First-principles data

Ti3S2Se4 (P-3m1) was studied in rVV10, where its K0 equals 40 GPa.

Within PBE0, ScZn3GaS6 (R3m) is found to have a calculated electronic band gap of 1.32 eV.

Within r2SCAN+D4, Ga3AlN3Sb (Cm) (+2.4% isotropic strain within the (001) plane) is found to have an atomic volume of 14.6 A^3/atom.

Within SevenNet-0 (machine-learned potential), SnZrSi2O7 (C2) is found to have a ΔEf of -2.66 eV/atom.

InGeO3 (P-31m) was studied in rVV10 (remark: without LO-TO splitting), where its highest phonon wavenumber at q = 0 (without LO–TO splitting) equals 699 cm⁻¹.

Within mBEEF, Cd4SSeTe2 (Amm2) is found to have an atomic volume of 31.4 A^3/atom.

Within LDA, Cu2In2TeS3 (C2) is found to have a largest normal-mode wavenumber at the simulation cell's Brillouin-zone center of 313.7 cm⁻¹ and a CuInS2–CuInTe2 mixing energy (I-42d endmembers as reference) of 25.09 meV atom⁻¹.

MgHgSiGeP4 (I-4) was studied in PET-MAD-S 1.6+D3(BJ) (machine-learned potential), where its shear modulus (VRH average) equals 36.40 GPa, its isotropic Young's modulus in the Voigt–Reuss–Hill (VRH) scheme equals 94.03 GPa, its stiffness matrix element C11 equals 111.5 GPa, its stiffness matrix element C12 equals 60.37 GPa, its stiffness matrix element C13 equals 59.32 GPa and its stiffness matrix element C33 equals 97.33 GPa.